First-principles data

Compound  Space group  System  Functional  Remark  Result
Al3 Ga4 P7  R3  germanium substituting for phosphorus (site 3 of 3), 1 of 21 replaced  vdW-DF2  -  substitution energy 1.64 eV
Au2 B6 Ni10 Sr1  P1  near configuration  r²SCAN  -  d_min(Au–Au) 2.696 Å
Rh3 W1  P6_3/mmc  tantalum substituting for tungsten, 1 of 6 replaced  HISS  -  density of states within about 0.4 eV of the Fermi energy 0.479 states/eV per atom
In2 Nb1 O8 P1  Amm2  -  r²SCAN  -  cell volume per atom 13.4 Å³/atom
calcium zirconate  Cmcm  (010)-oriented surface, 10.3-Å-thick slab  HISS  -  calculated min. direct gap 3.338 eV
Sc5GaTe4  I4/m  (100) surface, 9.1 Å film  mBEEF  doubtful: it includes the strain energy of another functional's geometry  surface formation energy 0.80 J/m2
Ca2 S6 Y3  C2/m  neutral calcium vacancy, 33-atom cell, μi = μi(pure element)  SG4  doubtful: it includes the strain energy of another functional's geometry  formation enthalpy 2.54 eV
MgLa2PtO6  P21/c  Cu substituting for Mg, 1 in 4  PBEsol  -  substitution energy 4.95 eV
Cr2 Mn1  P-3m1  -  PBEsol  -  density of states within about 0.2 eV of the Fermi energy 1.377 states/eV per atom; average Fermi velocity 3.192 10⁵ m/s
Hf1 S2 Se2 V1  -  neutral selenium vacancy in a sheet, 36-atom cell, μi = μi(pure element)  LDA  doubtful: it includes the strain energy of another functional's geometry  formation enthalpy 1.09 eV
Bi1 Se5 Y6  C2/m  -  PBEsol  -  bulk modulus B0 80 GPa
B1 Ga2 In1 N1 P3  P1  -  vdW-DF2  -  cell volume per atom 18.2 Å³/atom
Al2 Ca3 Ge4  C2/m  (110)-oriented surface, 3.8-Å-thick slab  HSE06  -  VBM depth below vacuum 3.45 eV
SrTl2AsP  P1  -  r²SCAN  -  mass density 6.878 g/cm^3; ⟨dNN⟩ 2.808 Å; lattice parameter a 7.453 Å; lattice constant b 7.453 Å; cell length c 9.402 Å; mean bond length at the As site for 3-fold coordination 2.788 Å
B1 Mg2 Pd2 Pt4  -  (101) slab, roughly 9 Å in thickness, a {111} face of the cubic parent, outermost magnesium substituted with silver  HSE06  -  WF 5.07 eV
Pb2 Se1 Sn2 Te3  P1  antimony substituting for selenium, 1 of 4 replaced  optB88-vdW  doubtful: it includes the strain energy of another functional's geometry  substitution energy 1.40 eV
Br4 Cl2 Cs1 Li1 Te1  C2  -  HSE06  -  calculated band-gap energy 3.42 eV
A15 V3Pd  -  gold substituting for palladium, 1 of 8 replaced  r²SCAN  -  substitution energy 0.31 eV
Au1 Ga2 Zr1  P4/mmm  neutral gold vacancy, 32-site supercell  PBEsol  -  density of states within about 0.4 eV of the Fermi energy 0.416 states/eV per atom
Br4 Cs5 H1  I4/mmm  -  HISS+SOC  -  electron effective mass m* 0.53 mₑ
La2 Li1 O6 Ta1  R-3  (11-20)-oriented surface, 5.7-Å-thick slab  r²SCAN  -  VBM depth below vacuum 6.00 eV
Co4 Mn1  I4/m  -  optPBE-vdW  -  magnetic moment per atom 1.84 μB per atom
Ca2 Ga3 Ir4 Zn1  P-4m2  neutral gallium vacancy (4-fold site), 30-site supercell  HSE06  -  density of states within about 0.4 eV of the Fermi energy 0.408 states/eV per atom
LiLuNiGe  F-43m  -  HLE16  -  calculated band-gap energy 0.22 eV